Calculated properties

formula; symmetry; case; theory; theoretical electronic band gap [eV]
Ba5SrTa2N6; Amm2; -; HSE; 1.26
Ca2VIr3; P63/mmc; -; GGA-PBEsol; 0.00
PdCuBr6; C2/m; -; PBEsol+DMFT; 0.00
RbLi2F3; Immm; -; HSE; 9.29
TiPt3; -; (100)-cut slab, thickness: approx. 8 Å; HSE; 0.00
Ba3LaAg4; P4/mmm; (110) surface plane, 11.1 Å slab; GGA-PBEsol; 0.00
TiFeP; P-62m; -; GGA-PBEsol; 0.00
CsMnVCl6; P312; (11-20) surface, 6.3 Å film; HSE; 3.10